According to LDA, Cd incorporated on the Zn sublattice (Cd_Zn) in wurtzite zinc(II) sulfide (1 in 18) (remark: doubtful: it includes the strain energy of another functional's geometry) has a substitution energy of 0.58 eV.